First-principles data

Within HSE06 hybrid DFT, Cu_{i} in ordered Mg0.25Zn0.75Se in P-43m (alloy with an ordered atomic arrangement) (remark: a lower state may be missing; this method missed its lab check) is found to have a highest thermodynamically stable charge state of 1 e and a lowest stable net charge of 0.00 e.
Within ωB97X-D3(BJ), the reactant adduct in the vapor-phase protolysis step Ta(CH3)3Cl2 + CH3SH → Ta(CH3S)(CH3)3Cl + HCl (singlet spin state) is found to have an entropy relative to the separated reactants at 298 K and 1 bar of -167.4 J/(mol K) and a q_Hirshfeld (first reactant fragment) of -0.22 e.
Within LAK on r²SCAN geometries, an O atom (bonded to 3 In and 1 Ga; 2.77 Å from the defect) at an O vacancy (charge 0; the missing O was bonded to 3 In and 1 Zn; nearest metals In at 1.8 Å, Zn at 2.1 Å, In at 2.3 Å, In at 2.3 Å and Ga at 3.3 Å) in a-In–Ga–Zn–O with cation ratio In:Ga:Zn = 2:1:1 (remark: such values missed their lab check; a learned potential made the glass) is found to have a ¹⁷O quadrupolar coupling constant C_Q of -2.90 MHz.
O on P's site next to interstitial H in zinc-blende GaP in F-43m (charge 0, C3v symmetry, local vibrational mode: the highest of 4, mainly a stretch of Ga-H) was studied in HSE06 at r²SCAN's lattice (remark: the cell may be too small), where its harmonic wavenumber for a supercell of 64 lattice sites with single-k-point sampling equals 2104 1/cm.
Within r2SCAN meta-GGA, an O atom (bonded to 1 In and 3 Zn; 2.77 Å from the defect) at interstitial H (charge -1; as H on metal; nearest metals Zn at 1.7 Å, Zn at 1.8 Å, Zn at 2.8 Å, Zn at 3.1 Å and In at 3.5 Å) in non-crystalline In-Zn oxide of metal composition In:Zn = 1:1 (remark: such values missed their lab check; a learned potential made the glass; usually not the lowest form at this charge) is found to have a ¹⁷O quadrupolar coupling constant C_Q of -1.87 MHz and an electric-field-gradient (EFG) asymmetry η of 0.35.
Within HSE06 on r²SCAN+rVV10 geometries, anion-doped polar o-ZrO2 with 3.12% of the anion sites occupied by N and 1.56% of the O sites vacant as charge compensation ((111) film, in-plane strain 0% (biaxial), Zr32O61N2 cell, uniform P → −P path via the tetragonal structure) (remark: not checked against measurements) is found to have a polarisation switching barrier of 32.2 meV per formula unit.
Within RPBE on rescaled r²SCAN geometries, an unsupported 0.8-nm-thick nanosheet with (10-10) faces, made of Al3Pt2 in P-3m1 (7 atomic layers, symmetric Al termination) (remark: this method missed its lab check on elements' work functions) is found to have a Φ of 3.76 eV.
Within r²SCAN-D4//ωB97X-D3(BJ), homolysis of the WCl4(thf)–O bond in gas-phase WOCl4(thf) (thf: tetrahydrofuran) (remark: not checked against measurements) is found to have a BDE(0 K) of 6.25 eV.